Computed values

Formula; Symmetry; Theory; Calculated band gap in mBJ [eV]
orthorhombic BaThS3; #62; mBJ; 3.39